DFT results

1. AlMnCr(100) surface [I4mm, #107], 5.7 Å film: MACE-MPA-0 (machine-learned potential) surface energy γ 2.52 J/m²
2. Ir3Zr2Mg [P4/mmm, #123], platinum on the iridium site (PtIr) (next to 6 Ir, 4 Mg and 4 Zr), 1 in 12: optB88-vdW electronic density of states near the Fermi level (within about 0.4 eV) 0.547 states/eV per atom
3. Sn6Fe4Y, slab model of the (001) surface, about 9 Å thick (on the ordered crystal's own axes), with Pb for the outermost Sn: HSE06 calculated band gap 0.00 eV
4. Cu2LaSrSb2 [P-3m1, #164]: r2SCAN+SOC electronic density of states near the Fermi level (within about 0.2 eV) 0.344 states/eV per atom
5. ZnMgS2(010) surface [Pnma, #62], 9.1 Å film: HISS IP 6.89 eV
6. Pd2PtRu3Si3 [Pm, #6], neutral antisite ruthenium on the silicon sublattice (RuSi) (site 3 of 3), 36-atom cell: PBEsol electronic density of states near the Fermi level (within about 0.4 eV) 0.709 states/eV per atom
7. Sb2Se3 [P21/c], sheet, 2 layers: r2SCAN+D3(BJ) harmonic average of the effective mass of holes over crystal directions 0.436 m_e
8. PtTe [R-3m, #166], vanadium on the platinum site, 1 in 14: r2SCAN+rVV10 electronic density of states near the Fermi level (within about 0.4 eV) 0.459 states/eV per atom